Computed values

According to HSE06, the PbMgSe2(11-20) surface (R3m, rhombohedral) (slab thickness = 10.0 Å) has a calculated smallest direct gap of 2.497 eV.